Computed values

ScRu3C in Pm-3m, r2SCAN structure / LAK / product ρλ of resistivity and mean free path (constant mean free path) 14.2 ×10⁻¹⁶ Ω m²
TaReSi in P-62m, structure optimized with r2SCAN / LAK / product ρλ of resistivity and mean free path (constant mean free path, along a) 21.5 ×10⁻¹⁶ Ω m² / product ρλ of resistivity and mean free path (constant mean free path, along c) 12.1 ×10⁻¹⁶ Ω m² / product ρλ of resistivity and mean free path (constant mean free path, from the conductivity's mean over directions) 17.1 ×10⁻¹⁶ Ω m²
La3B2N4 in Immm, r2SCAN-optimized geometry with lattice parameters a < b < c / DFT (r2SCAN) / product ρλ of resistivity and mean free path (constant mean free path, along a) 32.8 ×10⁻¹⁶ Ω m² / product ρλ of resistivity and mean free path (constant mean free path, along b) 42.8 ×10⁻¹⁶ Ω m² / product ρλ of resistivity and mean free path (constant mean free path, along c) 76.3 ×10⁻¹⁶ Ω m² / product ρλ of resistivity and mean free path (constant mean free path, from the conductivity's mean over directions) 44.8 ×10⁻¹⁶ Ω m²
ScIrGe in Pnma, r2SCAN structure, axes b < a < c / DFT (r2SCAN) / product ρλ of resistivity and mean free path (constant mean free path, along a) 62.7 ×10⁻¹⁶ Ω m² / product ρλ of resistivity and mean free path (constant mean free path, along b) 40.9 ×10⁻¹⁶ Ω m² / product ρλ of resistivity and mean free path (constant mean free path, along c) 41.2 ×10⁻¹⁶ Ω m² / product ρλ of resistivity and mean free path (constant mean free path, from the conductivity's mean over directions) 46.4 ×10⁻¹⁶ Ω m²
Li2Sb in P-62c, structure optimized with r2SCAN / r²SCAN + SOC / product ρλ of resistivity and mean free path (constant mean free path, along a) 273 ×10⁻¹⁶ Ω m² / product ρλ of resistivity and mean free path (constant mean free path, along c) 20.3 ×10⁻¹⁶ Ω m² / product ρλ of resistivity and mean free path (constant mean free path, from the conductivity's mean over directions) 53.0 ×10⁻¹⁶ Ω m²
CaCu2Ge2 in I4/mmm / hybrid DFT (HSE06) (remark: not checked against measurements) / product ρλ of resistivity and mean free path (constant mean free path, along a) 14.7 ×10⁻¹⁶ Ω m² / product ρλ of resistivity and mean free path (constant mean free path, along c) 9.66 ×10⁻¹⁶ Ω m² / product ρλ of resistivity and mean free path (constant mean free path, averaged over directions) 12.5 ×10⁻¹⁶ Ω m²
Hf4NiP in P4/mcc, r2SCAN structure / hybrid DFT (HSE06) / product ρλ of resistivity and mean free path (constant mean free path, along a) 23.7 ×10⁻¹⁶ Ω m² / product ρλ of resistivity and mean free path (constant mean free path, along c) 13.9 ×10⁻¹⁶ Ω m² / product ρλ of resistivity and mean free path (constant mean free path, from the conductivity's mean over directions) 19.2 ×10⁻¹⁶ Ω m²
Li2AgSn in Fm-3m, structure optimized with r2SCAN / DFT (r2SCAN) (remark: the lattice has imaginary phonons at 295 K in one or more functionals) / product ρλ of resistivity and mean free path (constant mean free path) 10.5 ×10⁻¹⁶ Ω m²
LiMgPdSb in F-43m, structure optimized with r2SCAN / DFT (r2SCAN) (remark: the lattice has imaginary phonons at 295 K in one or more functionals) / product ρλ of resistivity and mean free path (constant mean free path) 62.6 ×10⁻¹⁶ Ω m²
Ti2Sn3 in Cmce, structure optimized with r2SCAN, axes chosen so that b > c > a / DFT-PBEsol / product ρλ of resistivity and mean free path (constant mean free path, along a) 31.8 ×10⁻¹⁶ Ω m² / product ρλ of resistivity and mean free path (constant mean free path, along b) 56.8 ×10⁻¹⁶ Ω m² / product ρλ of resistivity and mean free path (constant mean free path, along c) 24.9 ×10⁻¹⁶ Ω m² / product ρλ of resistivity and mean free path (constant mean free path, from the conductivity's mean over directions) 33.6 ×10⁻¹⁶ Ω m²
LuNiAl4 in Cmcm, structure optimized with r2SCAN, axes chosen so that b > c > a / r²SCAN + SOC / product ρλ of resistivity and mean free path (constant mean free path, along a) 11.8 ×10⁻¹⁶ Ω m² / product ρλ of resistivity and mean free path (constant mean free path, along b) 37.5 ×10⁻¹⁶ Ω m² / product ρλ of resistivity and mean free path (constant mean free path, along c) 14.4 ×10⁻¹⁶ Ω m² / product ρλ of resistivity and mean free path (constant mean free path, from the conductivity's mean over directions) 16.6 ×10⁻¹⁶ Ω m²
GaNb4S8 in F-43m, r2SCAN structure / DFT (r2SCAN) / product ρλ of resistivity and mean free path (constant mean free path) 43.8 ×10⁻¹⁶ Ω m²
V3B2 in P4/mbm / LAK (remark: not checked against measurements) / product ρλ of resistivity and mean free path (constant mean free path, along a) 17.5 ×10⁻¹⁶ Ω m² / product ρλ of resistivity and mean free path (constant mean free path, along c) 10.3 ×10⁻¹⁶ Ω m² / product ρλ of resistivity and mean free path (constant mean free path, averaged over directions) 14.2 ×10⁻¹⁶ Ω m²
SrPd2Bi2 in P4/nmm, structure optimized with r2SCAN / hybrid DFT (HSE06) (remark: without dispersion, so weakly bound layers or chains may lie too far apart) / product ρλ of resistivity and mean free path (constant mean free path, along a) 15.0 ×10⁻¹⁶ Ω m² / product ρλ of resistivity and mean free path (constant mean free path, along c) 54.7 ×10⁻¹⁶ Ω m² / product ρλ of resistivity and mean free path (constant mean free path, from the conductivity's mean over directions) 19.8 ×10⁻¹⁶ Ω m²
C15 TiCr2 / r²SCAN + SOC (remark: not checked against measurements) / product ρλ of resistivity and mean free path (constant mean free path) 13.2 ×10⁻¹⁶ Ω m²
L12 ScGa3 / RPBE (remark: not checked against measurements) / product ρλ of resistivity and mean free path (constant mean free path) 9.16 ×10⁻¹⁶ Ω m²
Lu2Ni2In in P4/mbm, structure optimized with r2SCAN / LAK / product ρλ of resistivity and mean free path (constant mean free path, along a) 18.8 ×10⁻¹⁶ Ω m² / product ρλ of resistivity and mean free path (constant mean free path, along c) 12.6 ×10⁻¹⁶ Ω m² / product ρλ of resistivity and mean free path (constant mean free path, from the conductivity's mean over directions) 16.2 ×10⁻¹⁶ Ω m²
Y2B3C2 in Cmmm, structure optimized with r2SCAN, axes chosen so that b > c > a / DFT-PBEsol / product ρλ of resistivity and mean free path (constant mean free path, along a) 14.7 ×10⁻¹⁶ Ω m² / product ρλ of resistivity and mean free path (constant mean free path, along b) 9.83 ×10⁻¹⁶ Ω m² / product ρλ of resistivity and mean free path (constant mean free path, along c) 16.8 ×10⁻¹⁶ Ω m² / product ρλ of resistivity and mean free path (constant mean free path, from the conductivity's mean over directions) 13.1 ×10⁻¹⁶ Ω m²
CrB-type ZrAl in Cmcm / DFT (r2SCAN) (remark: not checked against measurements) / product ρλ of resistivity and mean free path (constant mean free path, along a) 7.31 ×10⁻¹⁶ Ω m² / product ρλ of resistivity and mean free path (constant mean free path, along b) 22.2 ×10⁻¹⁶ Ω m² / product ρλ of resistivity and mean free path (constant mean free path, along c) 20.9 ×10⁻¹⁶ Ω m² / product ρλ of resistivity and mean free path (constant mean free path, averaged over directions) 13.1 ×10⁻¹⁶ Ω m²
L21 Ni2NbAl, structure optimized with r2SCAN / LAK (remark: the lattice has imaginary phonons at 295 K in one or more functionals) / product ρλ of resistivity and mean free path (constant mean free path) 12.6 ×10⁻¹⁶ Ω m²
MgPd5P in P4/mmm / RPBE (remark: not checked against measurements) / product ρλ of resistivity and mean free path (constant mean free path, along a) 22.1 ×10⁻¹⁶ Ω m² / product ρλ of resistivity and mean free path (constant mean free path, along c) 14.5 ×10⁻¹⁶ Ω m² / product ρλ of resistivity and mean free path (constant mean free path, averaged over directions) 18.8 ×10⁻¹⁶ Ω m²
BaZnSi in P63/mmc, r2SCAN structure / DFT-PBEsol / product ρλ of resistivity and mean free path (constant mean free path, along a) 34.0 ×10⁻¹⁶ Ω m² / product ρλ of resistivity and mean free path (constant mean free path, along c) 89.1 ×10⁻¹⁶ Ω m² / product ρλ of resistivity and mean free path (constant mean free path, from the conductivity's mean over directions) 42.9 ×10⁻¹⁶ Ω m²
Li2AgSn2 in I41/amd, r2SCAN structure / hybrid DFT (HSE06) / product ρλ of resistivity and mean free path (constant mean free path, along a) 19.8 ×10⁻¹⁶ Ω m² / product ρλ of resistivity and mean free path (constant mean free path, along c) 30.0 ×10⁻¹⁶ Ω m² / product ρλ of resistivity and mean free path (constant mean free path, from the conductivity's mean over directions) 22.3 ×10⁻¹⁶ Ω m²
Pd5Pb3 in C2/c, r2SCAN structure, axes c < b < a / DFT (r2SCAN) / product ρλ of resistivity and mean free path (constant mean free path, from the conductivity's mean over directions) 18.0 ×10⁻¹⁶ Ω m²